Calculated properties

With r²SCAN, we obtain for ordered Sn₀.₆Si₀.₄ [R3m, rhombohedral] (uniaxial strain ε = +1.6% along [11-20]) a mean atomic volume of 28.9 Å³/atom.
Calculations on Ba5Bi2OS [P4/mmm] with HSE yield a bulk modulus K of 36 GPa.
With HSE, we obtain for Cs2TaOBr5 [I4mm] (at 1.5 GPa) a mean atomic volume of 32.3 Å³/atom.
With GGA-PBEsol, we obtain for Mg2PtAl [P63/mmc] a mean atomic volume of 17.6 Å³/atom.